Simulation summary

| Compound | Space group | System | Method | E_surf [J/m²] |
|---|---|---|---|---|
| Al₄Cu₂Fe | R-3m | (0001)-oriented surface, 19.7 Å film | PBEsol | 1.60 |